Computed values

| Compound | Symmetry | Functional | Magnetic moment [Bohr magnetons per atom] |
|---|---|---|---|
| trigonal plutonium(III) oxysulfide (Pu2O2S) | P-3m1, trigonal | r²SCAN | 0.00 |
| triclinic Cr3In2F8 | P-1, triclinic | r²SCAN+U+rVV10 | 0.00 |